Calculated properties

Compound	Space group	Case	Method	Remark	Anisotropic component (A∥ − A_iso)/2 of the ⁹¹Zr hyperfine tensor [MHz]
ordered Hf0.5Zr0.5O2	Pc, no. 7	missing oxygen atom adjacent to aluminum at the zirconium position, polar orthorhombic phase, Hf and Zr in alternate (001) planes, charge 0, spin 1/2, on the O site with 2 Hf and 2 Zr at a mean 2.19 Å, about C1 symmetry, nucleus: Zr with 6 O at 2.04 to 2.24 Å, with the most spin	DD-PBE0 on HSE06 geometries	hardly checked against measurements for such a metal; the orbital term is left out, and may be large; the isotropic part lacks core polarization	-13.5
monoclinic ZrO2	P21/c	Ge on Zr's site next to Si on Zr's site, charge -1, spin 1/2, about C1 symmetry, nucleus: Zr with 7 O at 2.05 to 2.27 Å, 3.64 Å from the atom with the most spin	r2SCAN on HSE06 geometries	this charge is never the stable one; the isotropic part lacks core polarization; in a test radical the isotropic part was over 25% off the all-electron value	-1.14
low quartz (silica)	-	zirconium at the silicon position adjacent to hafnium at the silicon position, charge -1, spin 1/2, about C1 symmetry, nucleus: Zr with 4 O at 1.97 to 2.00 Å, part of the defect and with the most spin	HSE06	hardly checked against measurements for such a metal; a lower, rearranged state exists; the orbital term is left out, and may be large; the isotropic part lacks core polarization	-12.3
zircon-type ZrSiO4	-	interstitial hydrogen adjacent to interstitial hydrogen, charge -1, spin 1/2, about C1 symmetry, nucleus: Zr with 8 O at 2.19 to 2.33 Å and 1 H at 2.31 Å, with the most spin	r2SCAN on HSE06 geometries	hardly checked against measurements for such a metal; this charge is never the stable one; the orbital term is left out, and may be large; the isotropic part lacks core polarization; in a test radical the isotropic part was over 25% off the all-electron value	17.2